First-principles data

Hf incorporated on the Ba sublattice in tetragonal BaTiO3 was studied in DD-RSH-CAM (remark: the perfect host is probably unstable at 0 K), where its closest hafnium–oxygen distance, charge state +2 equals 2.01 Å, its off-centre displacement of the Hf atom at charge +2 equals 0.88 Å, its closest hafnium–oxygen distance, charge state +1 equals 2.01 Å and its off-centre displacement of the Hf atom at charge +1 equals 0.87 Å. Within r²SCAN, Hf on Sc's site in cubic Sc2O3 in Ia-3 (on the 24d site with 6 O neighbours at a mean 2.12 Å) (remark: this charge state isn't settled) is found to have a closest hafnium–oxygen distance, charge state -1 of 2.04 Å and an off-centre displacement of the Hf atom at charge -1 of 0.25 Å. Within DD-RSH-CAM, Hf incorporated on the Ge sublattice in rutile GeO2 is found to have a closest hafnium–oxygen distance, charge state +2 of 1.92 Å, an off-centre displacement of the Hf atom at charge +2 of 0.50 Å, a closest hafnium–oxygen distance, charge state 0 of 2.03 Å and an off-centre displacement of the Hf atom at charge 0 of 0.00 Å. Within DD-RSH-CAM, Hf incorporated on the Si sublattice in α-quartz SiO2 is found to have a closest hafnium–oxygen distance, charge state +2 of 1.86 Å, an off-centre displacement of the Hf atom at charge +2 of 1.66 Å, a closest hafnium–oxygen distance, charge state +1 of 1.87 Å, an off-centre displacement of the Hf atom at charge +1 of 1.39 Å, a closest hafnium–oxygen distance, charge state 0 of 1.90 Å and an off-centre displacement of the Hf atom at charge 0 of 0.17 Å. Within r²SCAN, Hf on Zr's site in ZrO2 in P42/nmc is found to have a closest hafnium–oxygen distance, charge state +2 of 2.00 Å and an off-centre displacement of the Hf atom at charge +2 of 0.29 Å. Within r²SCAN, Hf on Si's site in Si2ON2 in Cmc21 is found to have a closest hafnium–oxygen distance, charge state +1 of 1.96 Å, an off-centre displacement of the Hf atom at charge +1 of 0.26 Å, a closest hafnium–oxygen distance, charge state 0 of 1.92 Å, an off-centre displacement of the Hf atom at charge 0 of 0.20 Å, a closest hafnium–oxygen distance, charge state -2 of 2.03 Å and an off-centre displacement of the Hf atom at charge -2 of 0.48 Å. Within r²SCAN, Hf on La's site in hexagonal La2O3 in P-3m1 (remark: this charge state isn't settled) is found to have a closest hafnium–oxygen distance, charge state +1 of 2.12 Å, an off-centre displacement of the Hf atom at charge +1 of 0.21 Å, a closest hafnium–oxygen distance, charge state -1 of 2.02 Å and an off-centre displacement of the Hf atom at charge -1 of 0.69 Å. Within DD-RSH-CAM, Hf on Li's site in ferroelectric LiNbO3 in R3c (remark: this charge state isn't settled) is found to have a closest hafnium–oxygen distance, charge state +3 of 2.03 Å, an off-centre displacement of the Hf atom at charge +3 of 0.03 Å, a closest hafnium–oxygen distance, charge state +2 of 2.02 Å and an off-centre displacement of the Hf atom at charge +2 of 0.02 Å. Within HSE06, Hf incorporated on the In sublattice in Ga1 In1 O4 Zn1 in R3m is found to have a closest hafnium–oxygen distance, charge state +1 of 2.10 Å and an off-centre displacement of the Hf atom at charge +1 of 0.20 Å. Hf incorporated on the Ti sublattice in anatase TiO2 in I41/amd was studied in HSE06 (remark: this charge state isn't settled), where its closest hafnium–oxygen distance, charge state +2 equals 1.97 Å, its off-centre displacement of the Hf atom at charge +2 equals 0.07 Å, its closest hafnium–oxygen distance, charge state 0 equals 2.02 Å and its off-centre displacement of the Hf atom at charge 0 equals 0.00 Å.